When the exchange of a solute V atom with a neighboring Au vacancy in Au in Fm-3m (hop length 2.92 Å, hop vector (0, 0.5, 0.5) in units of the lattice vectors a, b, c) is calculated with r²SCAN (remark: not checked against measurements; sensitive to the k-points; not relaxed in its magnetic state), the activation barrier for the jump is 0.72 eV.
When a complex of a Ga vacancy and added H near the a-Al2O3/a-InGaZnO4 heterointerface (2.2 Å from interface 1 on the amorphous InGaZnO4 side) is calculated with HSE (remark: one site in one model; the passivant doesn't stay bonded at the defect; its depth differs with its charge), the total spin magnetic moment (q = -1) is 1 μB, the minimum bond length at the H atom (H–O bond), charge state -1 is 0.960 angstrom, the IAO charge on the hydrogen atom (q = -1) is 0.37 e and the largest atomic Hirshfeld spin population, on O, charge state -1 is 0.67 μB.
When the etch step (*O)3SiF + HF(g) + H2O(g) → (*O)2SiF2 + *OH + H2O(g) (HF breaking the Si-O back bond, with H2O as the proton's relay) on α-cristobalite SiO2(101) with 4.9 single Si-OH groups per nm² (periodic surface cell, 1.63 nm² in area) is calculated with HSE06-D3(BJ)//r2SCAN+rVV10 (remark: r2SCAN+rVV10 missed its lab check on barriers; a lower path may exist), the barrier height measured from the adsorbed state is 1.47 eV, the ΔETS (relative to the separated reactants) is 0.21 eV and the barrier for the reverse step, starting from the adsorbed products is 0.49 eV.
When an O atom (neighbours Ga at 1.82 Å (which has 4 O), Ga at 1.83 Å (4 O), Ga at 2.19 Å (5 O); 2.4 Å from the defect) at interstitial H (charge -1; as H on metal; nearest metals Ga at 1.6 Å, Ga at 2.2 Å, Ga at 3.0 Å, Zn at 3.1 Å and Zn at 3.3 Å) in Ga-Zn-O in the amorphous phase (Ga:Zn at. ratio 1:1) is calculated with HSE06 on r2SCAN geometries (remark: such values missed their lab check; a learned potential made the glass; usually not the lowest form at this charge), the C_Q(¹⁷O) is 4.97 MHz and the quadrupolar asymmetry parameter ηQ is 0.86.
When Ga substituting for one Al atom in the top layer of Al/Sc-terminated Al3Sc(111) is calculated with BEEF-vdW on rescaled rev-vdW-DF2 geometries (remark: the same calculation in rev-vdW-DF2 missed its lab check on pure metals), the substitution energy of Ga for Al (Ga referenced to gas-phase GaH3 minus 3/2 H2, Al to solid Al) is -1.63 eV and the energy of the impurity at this site relative to the same kind of site 4.9 Å deep (negative means more stable here) is -0.23 eV.
We ran LAK + Landauer transport on Cl in fcc Rh (at the Σ5 (001) twist GB) (replacing Rh, 1.38 solute atoms per nm²) (remark: the same calculation in r2SCAN missed its lab check on pure metals' clean boundaries; may not be converged) and found that its solute-induced increase in specific grain boundary resistance is 0.056 fΩ m², its specific resistance is 0.431 fΩ m², its 1 − T̄ (T̄ = mean electron transmission probability) is 50.9 % and its Landauer conductance per unit area is 1.179 ×10¹⁵ S/m².
When a surface Ru atom (bonded to 9 Ru, and to C of the adsorbate; 0.1 Å above the adsorbate-free surface's top heavy atom; one of 2 alike) beside intact adsorbed W(CO)6 on clean Ru(0001) (0.99 nm⁻² coverage) is calculated with PBEsol ΔSCF on r2SCAN+rVV10 geometries (remark: its lab check passed, but had no case like this; at best metastable, as a reacted form is lower), the Ru 3d5/2 core-level binding energy relative to EF (calibrated against one experimental peak) is 279.70 eV and the ΔEB(Ru 3d5/2) relative to the substrate line is -0.29 eV.
When a two-dimensional α-type In2Se3 monolayer (biaxial strain of +2%, optimized from a polar starting geometry, lower metal four-coordinate and upper metal six-coordinate) is calculated with HSE06 on r2SCAN+rVV10 geometries (remark: not checked against measurements), the valence band edge relative to the vacuum level above the top surface (at 0.35 of the distance from Γ to M) is -7.060 eV and the conduction band minimum at Γ relative to the top vacuum level is -5.594 eV.
When a P4mm KNbO3(001) ferroelectric capacitor with VO2-terminated SrVO3(001) top and bottom electrodes in short circuit (17 cation planes thick, ending in KO, cubic perovskite SrVO3 strained to fit the film, abrupt single-domain model, planes counted from the interface that the polarization points away from) is calculated with r2SCAN+rVV10 (remark: not checked against measurements), the out-of-plane component of the cation–anion relative polar displacement for cation layer 13 is 0.10 angstrom, the out-of-plane component of the cation–anion relative polar displacement for cation layer 14 is 0.15 angstrom, the out-of-plane component of the cation–anion relative polar displacement for cation layer 15 is 0.09 angstrom, the out-of-plane component of the cation–anion relative polar displacement for cation layer 16 is 0.13 angstrom and the out-of-plane component of the cation–anion relative polar displacement for cation layer 17 is 0.07 angstrom.
We ran ωB97M(2)//PBE0-D3(BJ) on the gas-phase reaction BMe2(SH) → BMe2 + SH (remark: not checked against measurements) and found that its reaction enthalpy for bond cleavage at 298 K is 461.9 kJ mol⁻¹.
We ran DD-r2SCAN on N_i in wurtzite GaN in P6_3mc (overall spin moment 1 μB when the defect charge is 0, 0 μB when it is -1) (remark: such barriers missed their lab check, and real ones can be far lower) and found that its height of the crossing point above the initial-state minimum in the configuration coordinate diagram, electron capture at q = 0 is 0.00 eV, its Marcus-theory energy barrier to electron capture, initial charge 0 is 0.00 eV, its classical barrier for hole capture at charge state -1 (configuration-coordinate diagram) is 1.80 eV and its non-radiative hole-capture barrier by Marcus theory, starting from charge state -1 is 1.52 eV.
When the reaction Si-O + HF → Si-F + H-O of one molecule with one Si-O bond in amorphous SiO2 containing one OH for every six silicon atoms (simulated as Si36O75H6) (a single typical 1.61 Å bond between the attacked Si (bound to 4 O) and the leaving O (bound to 2 Si, bond angle 156°)) is calculated with PBE0-D3(BJ) on r2SCAN+rVV10 geometries (remark: the glass is a bond-switching model; the attacked bond doesn't fully break), the theoretical Eg(Γ) at the transition state is 8.11 eV and the theoretical zone-centre energy gap of the cell at the product geometry is 8.05 eV.